Q: What does HISS give for Sc_Hf in hafnium oxide (HfO₂) (space group Pca2₁, No. 29) (net spin 1 μB at charge 0 and 0 μB at charge -1) (remark: the same atoms are lower as another defect; such values missed their lab check)?
A: The vertical emission energy for radiative electron capture at charge state 0 is 4.26 eV and the vertical hole photoionization energy of the defect in charge state 0 is 2.71 eV.

Q: What does HISS give for Oᵢ-V_Si in 4H-SiC (space group P6₃mc, No. 186) (on the hexagonal site of Si, net spin 1 μB at charge +1 and 0 μB at charge 0) (remark: the same atoms are lower as another defect; the spin is unsure; may be a broken-symmetry spin state; such values missed their lab check)?
A: The vertical emission energy for radiative electron capture at charge state +1 is 1.38 eV, the E_abs for electron photoemission to the conduction band from q = 0 (vertical) is 3.55 eV, the classical (Franck-Condon) emission energy for radiative hole capture at charge 0 is 0.13 eV and the vertical hole photoionization energy of the defect in charge state +1 is 2.30 eV.

Q: What does DD-r2SCAN give for Ta on Hf's site next to interstitial H in HfZrO4 (space group Pc) (net spin 1 μB at charge -1 and 0 μB at charge -2, in a metastable form at charge -1) (remark: a lower electronic state was found; the host also self-traps holes; such values missed their lab check)?
A: The classical (Franck-Condon) emission energy for radiative hole capture at charge -2 is 3.95 eV.